DFT results

Within DD-RSH-CAM, neutral Li_i in GeS2O8 (space group C2/m, no. 12) (calculated in a cell of 33 atoms) is found to have a calculated gap between filled and empty levels of 3.708 eV, a net spin moment of the cell of 1 μB and a largest spin moment on one atom of 0.344 μB.
Within r²SCAN+D3(BJ), Nb substituting for Hf in HfPdSi (space group Pnma) (1 in 8) is found to have a calculated gap between filled and empty levels of 0.000 eV.
Zn_Ag in AgCuIn2Te4 (space group I-42m, no. 121) (1 out of 4) was studied in vdW-DF3-opt2, where its calculated gap between filled and empty levels equals 0.000 eV.
Within MS-B86bl, neutral As_Al (site 2 of 3) in Ga2Al3P4As (space group Imm2, no. 44) (calculated in a cell of 30 atoms) (remark: doubtful) is found to have a calculated gap between filled and empty levels of 0.465 eV.
Eu_La in rhombohedral perovskite LaGaO3 (1 out of 8) was studied in DD-RSH-CAM, where its calculated gap between filled and empty levels equals 6.805 eV, its net spin moment of the cell equals 6 μB and its largest spin moment on one atom equals 5.997 μB.
hexagonal Ge2Bi2Te5 (space group P-3m1) was studied in MS2, where its calculated gap between filled and empty levels equals 0.000 eV.
Ir_Ga (site 2 of 2) in CaGa4O7 (space group C2/c, no. 15) (1 out of 8) was studied in DFT (r2SCAN), where its calculated gap between filled and empty levels equals 0.768 eV.
Within hybrid DFT (HSE06), neutral V_Cd (site 2 of 8) in Cd2SSe (space group R3m, no. 160) (calculated in a cell of 48 atoms) is found to have a calculated gap between filled and empty levels of 0.000 eV and a largest spin moment on one atom of 0.029 μB.
Cs_Rb in RbTlBr3 (space group R-3, no. 148) (1 out of 6) was studied in hybrid DFT (HSE06), where its calculated gap between filled and empty levels equals 1.770 eV.
Within DFT (LDA), Sc_Hf in HfZrSSe3 (space group P-3m1, no. 164) (1 out of 8) is found to have a calculated gap between filled and empty levels of 0.000 eV.
Within r²SCAN+D3(BJ)-ATM, Cd4Zn4SeO7 (space group Cm, no. 8) (middle dopant pair) is found to have a calculated gap between filled and empty levels of 0.036 eV.
Within hybrid DFT (HSE06), neutral V_Ge (next to 4 Si) in SnSi2Ge3 (space group P63mc, no. 186) (calculated in a cell of 36 atoms) (remark: doubtful: the moment doesn't fit the electron count, so bands are partly filled on this k-mesh) is found to have a calculated gap between filled and empty levels of 0.000 eV, a net spin moment of the cell of 1 μB and a largest spin moment on one atom of 0.130 μB.
Neutral V_Mo (site 2 of 3) in TiMo3Se4Te4 (space group P3m1, no. 156) (calculated in a cell of 36 atoms) was studied in DFT-PBEsol, where its calculated gap between filled and empty levels equals 0.000 eV.
Within DSH, P_O in BaLu2O4 (space group I41/amd, no. 141) (1 out of 16) is found to have a calculated gap between filled and empty levels of 2.482 eV, a net spin moment of the cell of 1 μB and a largest spin moment on one atom of 0.609 μB.
P_O (site 1 of 3) in BaTiV2O8 (space group C2/m, no. 12) (1 out of 32) was studied in hybrid DFT (HSE06), where its calculated gap between filled and empty levels equals 1.564 eV, its net spin moment of the cell equals 1 μB and its largest spin moment on one atom equals 0.713 μB.
Within DD-r²SCANH, Na2AgTlCl6 (space group R3) is found to have a calculated gap between filled and empty levels of 2.920 eV.
Within GFN1-xTB (tight binding), neutral V_Ge (site 3 of 4) in Ge7Si (space group P-4m2, no. 115) (calculated in a cell of 32 atoms) is found to have a calculated gap between filled and empty levels of 0.000 eV.
Within r²SCAN+SOC, neutral C_i in YSc3C2S2 (space group P3m1, no. 156) (calculated in a cell of 32 atoms) is found to have a calculated gap between filled and empty levels of 0.000 eV.
Sn_Ga (8-fold site) in Ti4VGa3 (space group I4/mmm, no. 139) (1 out of 12) was studied in hybrid DFT (HSE06), where its calculated gap between filled and empty levels equals 0.000 eV.
Zn substituting for Cu in CuSnSb (space group F-43m) (1 in 8) was studied in hybrid DFT (HSE06), where its calculated gap between filled and empty levels equals 0.000 eV.
In8N3P2As3 (space group Pm, no. 6) was studied in HISS, where its calculated gap between filled and empty levels equals 0.051 eV.
Within OFR2, Mn_Fe in SrRuFeO6 (space group P312, no. 149) (1 out of 6) (remark: doubtful: the moment doesn't fit the electron count, so bands are partly filled on this k-mesh) is found to have a calculated gap between filled and empty levels of 0.000 eV.
Neutral Sb_Ga (site 6 of 7) in Ga7As2Sb5 (space group Cm, no. 8) (calculated in a cell of 42 atoms) was studied in DFT-PBEsol, where its calculated gap between filled and empty levels equals 0.000 eV.
Neutral V_Ge (site 3 of 5) in Sn5Ge5Si6 (space group P3m1, no. 156) (calculated in a cell of 48 atoms) was studied in DFT-PBEsol, where its calculated gap between filled and empty levels equals 0.000 eV.